When rhombohedral ZnMgLi2N2(11-20) surface (R3m, rhombohedral) (8.7 Å slab) is calculated with SCAN+rVV10, the ionization potential (IP) is 4.1 eV.
We ran LAK on a freestanding sheet of Mo3W2Se10 and found that its ionization potential (IP) is 5.4 eV.